DFT results

With HSE12s, we obtain for CaRh<sub>2</sub>O<sub>6</sub> in P-31m a net magnetization of 0.44 μB per atom.
With SevenNet-0 (machine-learned potential), we obtain for V<sub>6</sub>RuPd in Pm-3 a modulus of rigidity (Hill average) of 27.91 GPa, a polycrystalline Young's modulus (Hill) of 80.03 GPa, a second-order elastic constant C<sub>11</sub> of 217.7 GPa, a second-order elastic constant C<sub>12</sub> of 192.7 GPa, a second-order elastic constant C<sub>44</sub> of 47.37 GPa and a VRH Poisson's ratio of 0.434.